First-principles data

Task: estimate the HISS result for a vacancy of O in rutile TiO2 (space group P42/mnm) (net spin 1 μB at charge +1 and 2 μB at charge 0) (remark: depends on the cell's size; from an extrapolated curve; such barriers missed their lab check, and real ones can be far lower).
Answer: classical thermal barrier for electron capture from the 1D configuration-coordinate model, starting charge state +1 0.03 eV and electron capture barrier from Marcus theory (initial charge state +1) 0.03 eV

Task: estimate the r2SCAN meta-GGA result for an interstitial Fe atom in α-alumina (space group R-3c) (total spin moment of 2 μB in the +4 charge state and 1 μB in the +3 charge state) (remark: an unsure charge correction; one charge would lose its carrier to a band; such barriers missed their lab check, and real ones can be far lower).
Answer: classical barrier to hole trapping by the defect in charge state +3, from configuration-coordinate curves 0.33 eV and E_b (Marcus), hole capture, q = +3 0.33 eV

Task: estimate the HISS result for the Mg-Zn pair (Mg_Ga–Zn_Ga) in gallium nitride (total spin moment of 2 μB in the 0 charge state and 1 μB in the -1 charge state) (remark: from an extrapolated curve; such barriers missed their lab check, and real ones can be far lower).
Answer: classical thermal barrier for electron capture from the 1D configuration-coordinate model, starting charge state 0 1.88 eV, classical barrier to hole trapping by the defect in charge state -1, from configuration-coordinate curves 0.02 eV and E_b (Marcus), hole capture, q = -1 0.04 eV

Task: estimate the DD-r2SCAN result for a F dopant on an O site in alpha-quartz germanium dioxide (total spin moment of 1 μB in the 0 charge state and 0 μB in the -1 charge state, with a metastable structure in the 0 charge state) (remark: one charge is never the lowest (negative U); it has rearranged away from the named sites; the carrier moves to other atoms on the way, and a lower barrier may exist; one vibration describes it poorly; from an extrapolated curve; such barriers missed their lab check, and real ones can be far lower).
Answer: classical barrier to hole trapping by the defect in charge state -1, from configuration-coordinate curves 2.40 eV

Task: estimate the HSE06 hybrid DFT result for a Re dopant on an Al site in aluminum nitride (total spin moment of 0 μB in the +4 charge state and 1 μB in the +3 charge state) (remark: an unsure charge correction; such barriers missed their lab check, and real ones can be far lower).
Answer: classical barrier to hole trapping by the defect in charge state +3, from configuration-coordinate curves 0.14 eV and E_b (Marcus), hole capture, q = +3 0.14 eV

Q: What does DD-r2SCAN give for Tc on Mg's site in MgO (space group Fm-3m) (net spin 2 μB at charge +3 and 3 μB at charge +2) (remark: such barriers missed their lab check, and real ones can be far lower)?
A: The classical barrier to hole trapping by the defect in charge state +2, from configuration-coordinate curves is 0.03 eV and the E_b (Marcus), hole capture, q = +2 is 0.04 eV.

Task: estimate the HISS result for the C-vacancy pair (C_O–V_O) in quartz (silica) (space group P3221) (total spin moment of 2 μB in the 0 charge state and 1 μB in the -1 charge state) (remark: the spin is unsure; from an extrapolated curve; such barriers missed their lab check, and real ones can be far lower).
Answer: classical thermal barrier for electron capture from the 1D configuration-coordinate model, starting charge state 0 1.30 eV

Q: What does HSE06 hybrid DFT give for Ti on B's site in BN (space group F-43m) (net spin 1 μB at charge 0 and 2 μB at charge -1) (remark: such barriers missed their lab check, and real ones can be far lower)?
A: The classical thermal barrier for electron capture from the 1D configuration-coordinate model, starting charge state 0 is 0.00 eV and the electron capture barrier from Marcus theory (initial charge state 0) is 0.00 eV.

Q: What does r2SCAN meta-GGA give for C on O's site in monoclinic ZrO2 (space group P21/c) (on the O site with 3 Zr neighbours at a mean 2.09 Å, net spin 2 μB at charge +2 and 1 μB at charge +1, in a metastable form at charge +1) (remark: one charge is never the lowest (negative U); the spin is unsure; from an extrapolated curve; such barriers missed their lab check, and real ones can be far lower)?
A: The classical thermal barrier for electron capture from the 1D configuration-coordinate model, starting charge state +2 is 0.27 eV.

Q: What does HSE06 hybrid DFT give for an Au dopant on a Si site in zinc-blende SiGe (ordered compound, not a random alloy, M_tot(q = +1) = 2 μB, M_tot(q = 0) = 1 μB) (remark: the spin is unsure; a lower electronic state was found; from an extrapolated curve; such barriers missed their lab check, and real ones can be far lower)?
A: The classical barrier to hole trapping by the defect in charge state 0, from configuration-coordinate curves is 0.01 eV.

Q: What does HISS give for the La-Zr pair (La_Hf–Zr_Hf) in monoclinic hafnium oxide (space group P21/c) (total spin moment of 1 μB in the 0 charge state and 0 μB in the -1 charge state) (remark: such barriers missed their lab check, and real ones can be far lower)?
A: The classical thermal barrier for electron capture from the 1D configuration-coordinate model, starting charge state 0 is 1.51 eV and the electron capture barrier from Marcus theory (initial charge state 0) is 2.50 eV.

Task: estimate the r2SCAN meta-GGA result for a Co dopant on an In site in bixbyite indium oxide (space group Ia-3) (6-coordinate In site, mean In–O bond length 2.18 Å, spin-only moments 3 μB (charge +1) and 4 μB (charge 0), charge +1 in a higher-lying local minimum) (remark: a lower electronic state was found; the spin is unsure; from an extrapolated curve; such barriers missed their lab check, and real ones can be far lower).
Answer: classical thermal barrier for electron capture from the 1D configuration-coordinate model, starting charge state +1 0.00 eV

Task: estimate the HISS result for the Hf-W pair (Hf_In–W_In) in IGZO (space group P2/m) (ordered cations, on the In site with 6 O neighbours (mean 2.19 Å) and the In site with 6 O neighbours (mean 2.19 Å), spin 1 μB at q = +3 and 2 μB at q = +2, metastable configuration at q = +2) (remark: the pair isn't bound at some charges; from an extrapolated curve; such barriers missed their lab check, and real ones can be far lower).
Answer: classical barrier to hole trapping by the defect in charge state +2, from configuration-coordinate curves 0.94 eV

Task: estimate the HISS result for a W monovacancy in tungstenite (tungsten disulfide) (space group P63/mmc) (total spin moment of 0 μB in the 0 charge state and 1 μB in the -1 charge state) (remark: the carrier changes its orbital on the way; such barriers missed their lab check, and real ones can be far lower).
Answer: classical barrier to hole trapping by the defect in charge state -1, from configuration-coordinate curves 0.05 eV and E_b (Marcus), hole capture, q = -1 0.06 eV

Q: What does HSE06 hybrid DFT give for C on O's site next to interstitial H in beta-Ga2O3 (space group C2/m) (on the O site with 3 Ga neighbours at a mean 1.91 Å, net spin 1 μB at charge 0 and 0 μB at charge -1) (remark: one charge is never the lowest (negative U); such barriers missed their lab check, and real ones can be far lower)?
A: The classical thermal barrier for electron capture from the 1D configuration-coordinate model, starting charge state 0 is 0.08 eV and the electron capture barrier from Marcus theory (initial charge state 0) is 0.09 eV.

Q: What does HISS give for Al on Si's site next to Al on Si's site in 4H-SiC (space group P63mc) (on the hexagonal site of Si and the hexagonal site of Si, net spin 1 μB at charge -1 and 0 μB at charge -2) (remark: the pair isn't bound at some charges; such barriers missed their lab check, and real ones can be far lower)?
A: The classical thermal barrier for electron capture from the 1D configuration-coordinate model, starting charge state -1 is 1.88 eV and the E_b (Marcus), hole capture, q = -2 is 0.18 eV.

Q: What does r2SCAN meta-GGA give for Cr on Zn's site in zinc-blende ZnSe (space group F-43m) (net spin 3 μB at charge +1 and 4 μB at charge 0) (remark: from an extrapolated curve; such barriers missed their lab check, and real ones can be far lower)?
A: The classical thermal barrier for electron capture from the 1D configuration-coordinate model, starting charge state +1 is 1.04 eV and the classical barrier to hole trapping by the defect in charge state 0, from configuration-coordinate curves is 0.06 eV.

Task: estimate the DD-r2SCAN result for a Tc dopant on a Si site in β-silicon nitride (total spin moment of 3 μB in the -4 charge state and 2 μB in the -5 charge state) (remark: one charge is never the lowest (negative U); an unsure charge correction; such barriers missed their lab check, and real ones can be far lower).
Answer: classical thermal barrier for electron capture from the 1D configuration-coordinate model, starting charge state -4 0.44 eV and electron capture barrier from Marcus theory (initial charge state -4) 0.43 eV

Task: estimate the HSE06 hybrid DFT result for the Ge-N pair (Ge_Si–N_i) in silicon (total spin moment of 0 μB in the +1 charge state and 1 μB in the 0 charge state) (remark: from an extrapolated curve; such barriers missed their lab check, and real ones can be far lower).
Answer: classical barrier to hole trapping by the defect in charge state 0, from configuration-coordinate curves 0.67 eV

Task: estimate the HSE06 hybrid DFT result for Sb on Y's site in cubic Y2O3 (space group Ia-3) (on the Y site with 6 O neighbours at a mean 2.28 Å, net spin 1 μB at charge +1 and 0 μB at charge 0) (remark: one charge is never the lowest (negative U); the host also self-traps holes; such barriers missed their lab check, and real ones can be far lower).
Answer: classical barrier to hole trapping by the defect in charge state 0, from configuration-coordinate curves 0.39 eV and E_b (Marcus), hole capture, q = 0 0.27 eV

Task: estimate the r2SCAN meta-GGA result for a Te dopant on an O site in zinc oxide (total spin moment of 0 μB in the +4 charge state and 1 μB in the +3 charge state, with a metastable structure in the +3 charge state) (remark: the same atoms are lower as another defect; one charge is never the lowest (negative U); an unsure charge correction; one vibration describes it poorly; one charge would lose its carrier to a band; such barriers missed their lab check, and real ones can be far lower).
Answer: classical barrier to hole trapping by the defect in charge state +3, from configuration-coordinate curves 0.79 eV

Task: estimate the HISS result for an Al monovacancy in rhombohedral lanthanum aluminate (total spin moment of 1 μB in the 0 charge state and 0 μB in the -1 charge state) (remark: the same atoms are lower as another defect; one charge is never the lowest (negative U); such barriers missed their lab check, and real ones can be far lower).
Answer: classical thermal barrier for electron capture from the 1D configuration-coordinate model, starting charge state 0 2.03 eV, electron capture barrier from Marcus theory (initial charge state 0) 1.21 eV, classical barrier to hole trapping by the defect in charge state -1, from configuration-coordinate curves 0.00 eV and E_b (Marcus), hole capture, q = -1 0.00 eV

Q: What does DD-r2SCAN give for an interstitial N atom in HZO (space group Pc) (total spin moment of 1 μB in the +4 charge state and 0 μB in the +3 charge state, with a metastable structure in the +3 charge state) (remark: one charge is never the lowest (negative U); an unsure charge correction; the host also self-traps holes; from an extrapolated curve; such barriers missed their lab check, and real ones can be far lower)?
A: The classical barrier to hole trapping by the defect in charge state +3, from configuration-coordinate curves is 0.10 eV and the E_b (Marcus), hole capture, q = +3 is 0.11 eV.

Q: What does HSE06 hybrid DFT give for a Ru dopant on a Cd site in cadmium telluride (total spin moment of 3 μB in the +1 charge state and 4 μB in the 0 charge state, with a metastable structure in the +1 charge state) (remark: a lower electronic state was found; such barriers missed their lab check, and real ones can be far lower)?
A: The classical thermal barrier for electron capture from the 1D configuration-coordinate model, starting charge state +1 is 0.83 eV.